First-principles data

HfZrSn6S16 (space group Cm) was studied in HSE06+D3(BJ) (remark: doubtful: it includes the strain energy of another functional's geometry), where its alloy formation enthalpy from the P3m1 parent compounds ZrSn3S8 and HfSn3S8 equals 0.036 meV/atom.